Simulation summary

Task: estimate the r2SCAN+rVV10 shifted to the HSE06 gap result for Cl4 O1 Rb1 V1 in No. 5.
Answer: RI at 589 nm (along b) 1.90, principal refractive index at 589 nm (axis inclined 31° to c) 2.14 and n(589 nm) at 11° from the a axis 2.25

Q: What does r2SCAN+rVV10 give for half-Heusler NdPdBi?
A: The compression modulus is 86 GPa.

Q: What does hybrid DFT (HSE06) give for Ba1 Cr2 Fe1 O8 in No. 12?
A: The calculated band gap is 0.98 eV.

Task: estimate the r2SCAN+rVV10 result for CsCrSnS4 in Pm.
Answer: Cr spin moment magnitude (with SOC) 2.77 μ_B